Calculated properties

1. Cr2Ba2TlF11 in #139: DFT-HSE06 largest magnitude of the magnetisation integrated over one Cr-centred atomic sphere 2.40 μ_B
2. MgH4C4O6 in #15: DFT-r2SCAN d_NN(H–O) 0.99 angstrom, d_NN(H–C) 1.09 angstrom, d_NN(C–O) 1.24 angstrom, d_NN(Mg–O) 2.01 angstrom
3. CoFeV6 in #123: DFT-r2SCAN compression modulus 161 GPa
4. InZnY in #187: DFT-r2SCAN R(450 nm) 47 %, R(550 nm) 44 %, R(633 nm) 45 %, R(650 nm) 47 %
5. CuPdSr6 in #148: DFT-r2SCAN magnetic moment per atom 0.0 μB per atom
6. La3Ru2Pd in P4/mmm: DFT-r2SCAN unscreened free-carrier plasma energy ħω_p 3.90 eV, minimum principal-axis bare plasma energy ħω_p,min 2.18 eV, lowest volume plasmon energy E_p 10.92 eV, solar absorptance α_s (opaque) 42 %, light transmittance τ_v of a 10 nm layer 21 %, bandwidth of hyperbolic dispersion 0.00 eV
7. Dy2GeAt2 in #166: r2SCAN+rVV10 d_NN(Dy–Ge) 2.89 angstrom, d_NN(Dy–At) 3.23 angstrom
8. SrYAuSe3 in Cmcm: DFT-HSE06 theoretical band gap 2.0 eV
9. GaZn5Au6 in #65: DFT-r2SCAN E_form -0.2 eV atom⁻¹
10. Al3RhCa2 in #194: DFT-r2SCAN compression modulus 77 GPa
11. Li4RhF7 in F-43m: DFT-r2SCAN electric field gradient (EFG) V_zz at lithium nuclei 0.046 ×10²¹ V/m², EFG asymmetry parameter η at the Li site 0.00, magnitude of the Li quadrupole coupling constant 0.045 MHz, highest Li NQR frequency 0.022 MHz, electric field gradient (EFG) V_zz at rhodium nuclei 0.00 ×10²¹ V/m²
12. Zn3Pd2Ba in #63: DFT-r2SCAN Ba 5d projected DOS at the Fermi level (states/eV per Ba atom) 1.05, Pd 4d projected DOS at the Fermi level (states/eV per Pd atom) 0.18, Zn 3d projected DOS at the Fermi level (states/eV per Zn atom) 0.009
13. C12H12N6O4 in #2: r2SCAN+rVV10 elastic modulus c45 0.2 GPa, elastic modulus c46 1.2 GPa, elastic modulus c56 -1.2 GPa
14. InAuCu2S4 in #121: DFT-r2SCAN magnitude of the In quadrupole coupling constant 89.3 MHz, highest In NQR frequency 14.9 MHz, electric field gradient (EFG) V_zz at sulfur nuclei -4.21 ×10²¹ V/m², EFG asymmetry parameter η at the S site 0.38, magnitude of the S quadrupole coupling constant 7.07 MHz, highest S NQR frequency 3.62 MHz
15. Cs4Rb3KH8 in R-3m: r2SCAN+rVV10 number of electrons in occupied 1s states per H atom 1.6, centre of gravity of the occupied H 1s states with respect to the top of the valence band -0.66 eV
16. Sn3GaSc5 in #193: DFT-r2SCAN magnetic moment per atom 0.0 μB per atom